{"compound": "MnZnGe2As4", "space_group": "#17", "method": "r2SCAN", "largest atomic magnetic moment [Bohr magnetons]": 4.06, "μ0M [T]": 0.00, "FM stabilisation energy against the most favourable competing order [meV per magnetic atom]": -87}
{"compound": "Ta2SeI6", "space_group": "#2", "system": "gap: HSE06, wavelength: 589, thickness: 500", "method": "r2SCAN+rVV10 with independent particles and HSE06's gap", "ε∞ (IPA)": 7.54}
{"compound": "SrMgMn2O4", "space_group": "#121", "method": "r2SCAN", "V/N [A^3/atom]": 13.1}
{"compound": "Ba2InBSe5", "space_group": "#25", "method": "r2SCAN", "formation energy [eV per atom]": -1.29}